crystal  symmetry  theory  theoretical minimum direct band gap [eV]
Cs4AuI3  Pm-3m  HSE  3.91
KVF3  R-3m  r2SCAN+U  2.66